Computed values

r2SCAN0 predicts that Cd₅HgTe₆ in P31m, No. 157 has an alloy formation enthalpy from the P63mc parent compounds CdTe and HgTe of 0.750 meV/atom.